Ga<sub>2</sub>B<sub>2</sub>N<sub>2</sub>SbAs (space group Cm, no. 8) was studied in r2SCAN+D4 (remark: doubtful: it includes the strain energy of another functional's geometry), where its formation energy from the elements equals -0.2 eV/atom.
MgInAlO<sub>4</sub> (space group R3m, no. 160) was studied in r²SCAN, where its formation energy from the elements equals -2.7 eV/atom.
Within PBEsol, SrAl<sub>2</sub>Te<sub>2</sub>Se<sub>2</sub> (space group Pnc2, no. 30) is found to have a formation energy from the elements of -1.0 eV/atom.
RbKCa<sub>2</sub>As<sub>2</sub> (space group P4mm, no. 99) was studied in rSCAN, where its formation energy from the elements equals -1.0 eV/atom.
NaTiFeBiO<sub>6</sub> (space group R3, no. 146) was studied in HSE06, where its formation energy from the elements equals -1.8 eV/atom.
Within OFR2, Ni<sub>2</sub>CoGa (space group F-43m, no. 216) is found to have a formation energy from the elements of -0.2 eV/atom.
Ni8Ga (space group I4/mmm) was studied in SevenNet-l3i5 (machine-learned potential), where its formation energy from the elements equals -0.1 eV/atom.
Cd<sub>2</sub>HfO<sub>4</sub> (space group C2/m, no. 12) was studied in r²SCAN, where its formation energy from the elements equals -2.3 eV/atom.
CuHg<sub>2</sub>AlSe<sub>4</sub> (space group I-42m, no. 121) was studied in r²SCAN, where its formation energy from the elements equals -0.5 eV/atom.
Within PBEsol, MnAgF6 (manganese silver fluoride) (space group #148) is found to have a formation energy from the elements of -1.9 eV/atom.
PbZnS<sub>2</sub> (space group Pmn2<sub>1</sub>, no. 31) was studied in rVV10, where its formation energy from the elements equals -0.6 eV/atom.
BaSrGe4As4 (space group P2/m) was studied in r²SCAN (remark: doubtful: it includes the strain energy of another functional's geometry), where its formation energy from the elements equals -0.4 eV/atom.
BeAu<sub>2</sub>SnS<sub>4</sub> (space group I-4, no. 82) was studied in PET-OMat-S (machine-learned potential), where its formation energy from the elements equals -0.3 eV/atom.
K<sub>2</sub>OsO<sub>2</sub>Br<sub>4</sub> (space group I4/mmm, no. 139) was studied in MS0, where its formation energy from the elements equals -1.2 eV/atom.
K<sub>2</sub>NaBi (space group F-43m, no. 216) was studied in WC, where its formation energy from the elements equals -0.4 eV/atom.
CoSb2 (space group I4/mcm) was studied in AM05, where its formation energy from the elements equals 0.0 eV/atom. Experiment gives CoSb2 (P21/c) a formation enthalpy of -54 kJ/mol (298 K).
Within r²SCAN, Mg2CoCu3 (space group R-3m) is found to have a formation energy from the elements of 0.0 eV/atom.
Within SevenNet-0 (machine-learned potential), chalcopyrite AgInSe<sub>2</sub> (space group I-42d, no. 122) is found to have a formation energy from the elements of -0.4 eV/atom. In experiments on it, the formation enthalpy is -241.8 kJ/mol, or -0.6265 eV/atom.
Within PBEsol, Pb<sub>7</sub>HgTe<sub>8</sub> (space group Pmmm, no. 47) is found to have a formation energy from the elements of -0.3 eV/atom.
Within optPBE-vdW, MgScZr (space group P3m1) is found to have a formation energy from the elements of 0.0 eV/atom.
GaAlNAs (space group P222<sub>1</sub>, no. 17) was studied in LDA (remark: doubtful: it includes the strain energy of another functional's geometry), where its formation energy from the elements equals -0.6 eV/atom.
YAgO (space group P4/nmm, no. 129) was studied in HSE06, where its formation energy from the elements equals -2.1 eV/atom.
MgLaNi<sub>2</sub>P<sub>2</sub> (space group P-3m1, no. 164) was studied in LDA, where its formation energy from the elements equals -1.0 eV/atom.
CsRb<sub>2</sub>TeF (space group P4/mmm, no. 123) was studied in PBEsol, where its formation energy from the elements equals -1.7 eV/atom.
ScAuGe (space group F-43m, no. 216) was studied in HSE06 (remark: doubtful: it includes the strain energy of another functional's geometry), where its formation energy from the elements equals -0.8 eV/atom.
Hf<sub>6</sub>Se<sub>5</sub>S (space group P-62m, no. 189) was studied in PET-MAD-S 1.6 (machine-learned potential), where its formation energy from the elements equals -1.3 eV/atom.
PdNiCuIn (space group I-4m2, no. 119) was studied in r²SCAN, where its formation energy from the elements equals -0.2 eV/atom.
Ti<sub>4</sub>Ru (space group R-3m, no. 166) was studied in PET-OMat-S (machine-learned potential), where its formation energy from the elements equals -0.3 eV/atom.
Ta2WN3 (space group P-62c) was studied in PBEsol, where its formation energy from the elements equals -0.9 eV/atom.
MnPt2Ni9 (space group P-3m1) was studied in PBEsol, where its formation energy from the elements equals -0.1 eV/atom.
Within rVV10, Sn<sub>3</sub>TeSe<sub>5</sub> (space group R3, no. 146) is found to have a formation energy from the elements of -0.3 eV/atom.
Pb<sub>5</sub>HgSe<sub>3</sub>Te<sub>3</sub> (space group P3m1, no. 156) was studied in revTPSS (remark: doubtful: it includes the strain energy of another functional's geometry), where its formation energy from the elements equals -0.4 eV/atom.